Compound	Space group	Case	Functional	Remark	Result	observed
B2Nb2SO7	Cm	-	DFT-PBEsol	-	volume 10.0 Å³/atom	-
Sn2SiGeTe8	Pmmm	-	DFT (r2SCAN)	-	formation energy 0.19 eV/atom	-
NbRu2Al	P4/mmm	-	DFT-PBEsol	doubtful: it includes the strain energy of another functional's geometry	formation energy -0.55 eV/atom	-
Ge3Si	P3m1	(0001) in-plane biaxial strain of -1.5%	DFT-PBEsol	-	volume 21.6 Å³/atom	-
RuCuGa	I4mm	-	WC	-	density of states within about 0.2 eV of the Fermi level 0.960 states/eV per atom; mean Fermi velocity 2.984 10⁵ m/s	-
Mg4CdS5	R3m	on the lattice of Mg4CdSe5	DFT-PBE	-	mean distance to the nearest neighbour 2.597 Å; mean distance from the S site to its 4 nearest neighbours 2.613 Å	-
SnSi3	P-4m2	on the lattice of GeSi3	DFT (LDA)	-	lowest optical phonon at the zone centre (negative if imaginary) 38.61 cm⁻¹	-
HfTaAlC	P-3m1	fixed TiTaAlC cell	DFT-PBEsol	-	density of states within about 0.2 eV of the Fermi level 0.317 states/eV per atom	-
AuFeOTe	Cmme	-	DFT (r2SCAN)	-	computed band gap 0.00 eV	-
Y2Cl3Br3	Pm	-	DFT-PBE	doubtful	hole mass (harmonic mean over directions) 1.983 m_e	-
CdZnSn2O6	R3	R3 order with 54% unlike pairs	r2SCAN+rVV10	-	formation energy -1.70 eV/atom	-
MgSi2	R-3m	uniaxial [0001] strain of +0.8%	DFT-PBEsol	-	lattice constant a 3.712 Å; lattice constant c 14.38 Å; density 2.335 g/cm³; mean distance to the nearest neighbour 2.535 Å; shortest distance from Si to its first shell of neighbours 2.375 Å; longest distance from Si to its first shell of neighbours 2.375 Å	-
cubic BaTiO3	Pm-3m	-	DFT-PBEsol	-	density 6.179 g/cm³; mean distance to the nearest neighbour 2.151 Å; lattice constant a 3.972 Å; shortest distance from Ti to another atom 1.986 Å	density = 6.02 g/cm³ (cubic), a = 4.01 Å (cubic perovskite, just above 120 C)
Co	Fm-3m	-	DFT-PBE	-	bulk modulus 212 GPa	bulk modulus = 187 GPa (fcc)
Pb3CdS4	R-3m	-	DFT-PBEsol	-	hole mass (harmonic mean over directions) 0.285 m_e	-
B3NP2	P3m1	uniaxial [11-20] strain of +1.5%	DFT-PBE	-	hole mass (harmonic mean over directions) 0.348 m_e; energy relative to the unstrained cell 2.057 meV/atom; uniaxial stress, positive in tension 4.545 GPa	-
InAlPAs	P3m1	+1% biaxial strain in the (0001) plane	DFT (LDA)	-	computed smallest direct gap 1.200 eV	-
InS	R3m	fixed InSe cell	PBE+D3(BJ)	-	mean distance to the nearest neighbour 2.575 Å; mean distance from the S site to its 3 nearest neighbours 2.575 Å	-
Cd5HgS6	P3m1	-	DFT-PBEsol	-	mean electron effective mass 0.09 m_e	-
CoNiSi2	P4/mmm	-	DFT (LDA)	-	volume 10.4 Å³/atom	-
Rb2CuVO4	Cmc21	-	PBE+U	-	volume 18.4 Å³/atom	-
BaSrZr2O6	Pmm2	uniaxial [001] strain of +1.2%	DFT (LDA)	-	volume 14.2 Å³/atom	-
face-centered cubic Au	-	-	DFT-PBE	-	elastic constant C44 30.19 GPa; Poisson's ratio (Hill average) 0.432; longitudinal speed of sound in a polycrystal 3.083 km/s; transverse speed of sound in a polycrystal 1.064 km/s; elastic Debye temperature 137.8 K	C44 = 42 GPa (fcc), Poisson's ratio = 0.42 (hard drawn), longitudinal speed of sound = 3280 m/s, or 3.28 km/s (fcc, 293 K), transverse speed of sound = 1.19 km/s (fcc), Debye temperature = 162 K (fcc)
AlI3	-	two-dimensional crystal	HSE06+D3(BJ)	-	computed smallest direct gap 3.356 eV	-